Calculations on neutral interstitial H in C2GeSi4 [Cm, #8] (42-atom supercell, referenced to the pure elements) with optB88-vdW (remark: doubtful: it includes the strain energy of another functional's geometry) yield a defect formation energy of 0.5 eV.

With HSE06 hybrid DFT, we obtain for a neutral B vacancy in B4Co3Fe4Ni [Amm2, #38] (36-atom supercell, referenced to the pure elements) (remark: doubtful: it includes the strain energy of another functional's geometry) a defect formation energy of 0.7 eV.